First-principles data

| Compound | Case | Functional | Remark | Initial-state ΔBE(Ga 1s) vs. the Ga mean in the defect-free film [eV] | Ga 1s BE shift (initial state only, same atom, defective minus pristine) [eV] |
|---|---|---|---|---|---|
| InGaZnO4 (amorphous, quench rate = 270 K/ps) | Ga atom (neighbours O at 1.91, 1.93, 2.05, 2.10 and 2.12 Å; H at 1.76 Å; nearest metal Ga at 2.99 Å; 1.76 Å from the defect) at an O vacancy holding one H (charge -1; as H on metal; the missing O was bonded to 2 In and 1 Ga; nearest metals Zn at 1.5 Å, In at 1.9 Å, Zn at 2.1 Å, Zn at 2.6 Å and Ga at 3.0 Å) | r2SCAN | not checked against measurements; a learned potential made the glass; metals trap two of the electrons, and in HSE06 such forms are almost never as stable as charge +1; includes a lasting rearrangement of the glass; without the cell's charged background, about 0.2 eV higher per unit of positive charge; with the core hole its sign may differ | 0.19 | -0.12 |